DFT results

TmCrSi (Pnma) by DFT (PBE) => length of lattice vector a 6.954 Å, unit-cell edge length b 4.201 Å, c lattice constant 7.443 Å
KNbO3 (Amm2), started as Amm2 by HSE06@PBE => calculated lowest direct band-gap energy E_dir 4.913 eV
VBaO₃ (P1) by DFT (r2SCAN) => total magnetic moment per atom 0.2 μB per atom
ordered Hf₀.₂Zr₀.₄Ti₀.₄N (R3m), (0001) biaxial strain, ε = -1.5% by DFT (PBEsol) => length of lattice vector a 3.073 Å, c lattice constant 38.66 Å, mass density 8.302 g/cm³, mean nearest-neighbor separation 2.177 Å, minimum distance from N to its nearest neighbors 2.125 Å, largest N–ligand distance in the first coordination shell 2.267 Å
K5AgS3 (P-62m) by DFT (PBEsol) => atomic volume 32 Å3/atom
ordered Sb₂S₁.₅Se₁.₅ (P2₁/m), (001) biaxial strain, ε = +1% by PBE+D3(BJ) => hole effective mass mh* harmonically averaged over directions 0.530 m_e, strain energy 1.255 meV per atom, average in-plane stress (σxx + σyy)/2 (tensile > 0) 0.820 GPa
ordered HfS₁.₅Se₀.₅ (Imm2), at the lattice parameters of Mo₂S₃Se by optB88-vdW => calculated band gap 0.0 eV
CdF₂, sheet, ε_biax = +2% in plane by PW91 => electron affinity χ 4.9 eV